At the r²SCAN level, orthorhombic ordered WGe0.5Si1.5 (Amm2) shows a ΔE_f of -0.18 eV/atom.
At the MACE-MPA-0+D3(BJ) (machine-learned potential) level, monoclinic Cd3PBrI2 (Pm) shows a ΔE_f of -0.62 eV/atom.
At the r2SCAN+SOC level, tetragonal LaYPd2 (P4/mmm) shows a ΔE_f of -0.83 eV/atom.
At the PET-MAD-S 1.6 (machine-learned potential) level, hexagonal LuSeF (P63/mmc) shows a ΔE_f of -3.02 eV/atom.
According to RPA@r2SCAN, monoclinic CaOF (C2/m) has a ΔE_f of -3.19 eV/atom.
At the HSE06 level, tetragonal Pb3In2O5Se (P4/mmm) shows a ΔE_f of -1.03 eV/atom.
At the rMS-RPBEl level, trigonal VCrC (P3m1) shows a ΔE_f of -0.23 eV/atom.
At the HSE06 level, orthorhombic NiAuIn (Imma) shows a ΔE_f of -0.15 eV/atom.